DFT results

Nb2GaC (R-3m), (11-20) surface, 4.7 Å film; GGA-PBEsol; surface energy per unit area: 2.61 J/m2
TiNi5Cu2 (I4/mmm), neutral Ni monovacancy (next to 8 Ni and 4 Ti), 32-atom cell; GGA-PBEsol; DOS near E_F (about ±0.4 eV): 0.849 states/eV per atom
KScO2 (P6_3/mmc), (11-20) surface, 8.0 Å film; HSE12 (remark: doubtful: it includes the strain energy of another functional's geometry); surface energy per unit area: 1.06 J/m2
InGaSSe (P3m1), nanosheet, 1 layer; HISS (remark: doubtful); electron affinity χ: 4.13 eV
FePd2Au (P4/mmm); r²SCAN (remark: doubtful: it relaxed to a cell whose proportions differ from the given one's by over 8%; without LO-TO splitting); highest Γ-point phonon frequency: 234 1/cm
PdSn (P63/mmc), (10-10) surface, 14.1 Å film; HISS; DOS near E_F (about ±0.2 eV): 0.447 states/eV per atom
In2S2Se (C2/c), (001) surface, 6.0 Å film; PET-OMAD-S (machine-learned potential); surface energy per unit area: 0.28 J/m2
K2RbAuBr2 (Imm2); HSE; theoretical bandgap energy: 3.80 eV